Simulation summary

With r2SCAN meta-GGA, we obtain for monoclinic Cd4ZnSe3STe (C2) (Imm2 order with 20% unlike pairs) an E_rel (reference: Imm2 ordering, 40% unlike pairs) of 1.605 meV atom⁻¹.